DD-RSH-CAM predicts that the point defect As$_{\mathrm{S}}$ in cubic ordered ZnSe$_{0.25}$S$_{0.75}$ (P-43m) (an ordered alloy) (remark: this method missed its lab check) has a transition level above valence band (+2/+1) of 0.41 eV, a transition level below conduction band (+2/+1) of 3.29 eV, a transition level above valence band (+1/0) of 0.84 eV, a transition level below conduction band (+1/0) of 2.86 eV, a transition level above valence band (0/-1) of 1.44 eV and a transition level below conduction band (0/-1) of 2.27 eV.
PBEsol on HSE06 geometries gives Os on Zr's site in monoclinic ZrO2 (P21/c) (charge +1, spin 3/2, about C1 symmetry) a net spin on all the O atoms of 0.99 electrons, a net spin on all the Os atoms of 1.91 electrons and a net spin on all the Zr atoms of 0.10 electrons.
r2SCAN ΔSCF on r2SCAN+rVV10 geometries predicts that an O atom (in CO; bonded to C) of the adsorbed product of the step Ru(dmbd)(CO)3 → Ru(dmbd)(CO)2* + CO* (dmbd = 2,3-dimethylbutadiene) on Pt(111), with a quarter layer of O in fcc hollows (2×2) (coverage 0.94 per nm²) (remark: not checked against measurements; the program warned about the relaxation's electronic state; the product may have lower forms) has a core-level O 1s binding-energy shift (relative to O bonded to C in gaseous Ru(dmbd)(CO)3, after adding the adsorbate-free surface's work function) of -0.50 eV, an initial-state part of the O 1s shift (relative to O bonded to C in gaseous Ru(dmbd)(CO)3, after adding the adsorbate-free surface's work function) of 1.68 eV and a final-state (screening) part of the O 1s shift (relative to O bonded to C in gaseous Ru(dmbd)(CO)3, after adding the adsorbate-free surface's work function) of -2.18 eV.
ωB97M-V/C-PCM//B3LYP-D4 with no outer waters and a literature proton hydration energy gives the formation of [Ce(C$_6$H$_5$O$_7$)(OH)(H$_2$O)$_4$]⁻ from aqueous [Ce(C$_6$H$_5$O$_7$)(H$_2$O)$_6$] with release of H$_2$O and H⁺ (ligand, in any protonation state: citrate) (remark: the same calculation in ωB97M-V/SMD missed its lab check) a pKa at 25 °C of 9.3.
r2SCAN+rVV10//rev-vdW-DF2 gives the reaction Co(EtCp)2* → Co(EtCp)* + (EtCp)* on Si-terminated CoSi2(111) precovered with 16.1 Si per nm² (1.49 nm² cell) (remark: the same calculation in rev-vdW-DF2 missed its lab check on clean surfaces' barriers; DFT didn't follow the whole path; it binds differently on the clean surface; the clean surface's value is doubtful) an energy of the transition state less that on the clean surface, both relative to the gas of -0.16 eV.
HSE predicts that a Si$_{\mathrm{C}}$-F$_{\mathrm{C}}$ pair in 4H-SiC (P6$_3$mc) (4H polytype, charge 0, spin 1/2, on the quasi-cubic site of C and the quasi-cubic site of C, about C1 symmetry, nucleus: Si with 4 Si at 2.17 to 2.21 Å, part of the defect, 3.51 Å from the atom with the most spin) (remark: the isotropic part lacks core polarization) has a principal ²⁹Si hyperfine value (smallest in size) of -10.4 MHz, a principal ²⁹Si hyperfine value (middle in size) of -10.8 MHz and a principal ²⁹Si hyperfine value (largest in size) of -16.7 MHz.
rev-vdW-DF2//r2SCAN+rVV10 gives the ligand transfer O* + SOBr2 → O-SOBr* + Br*, which hands Br to a top Zn atom (originally bonded to 3 O) on clean w-ZnO(10-10) (1.34 nm² cell) (remark: not checked against measurements; other bonds change too) a reaction energy (from the separated reactants to the product) of -2.69 eV.
r²SCAN gives interstitial O near the interface of SiO2 on Si(001) under 1.5% biaxial compression (0.1 Å into the Si from interface 1, bonded to 2 Si at charge 0, bonded to 2 Si at charge -2, Fermi level at the VBM of Si, against O2 molecules) (remark: one site in one model; its rebonding leaves an atom further out short of a bond; not checked against measurements) a formation energy (charge -1) of -0.83 eV and a formation energy (charge -2) of -0.16 eV.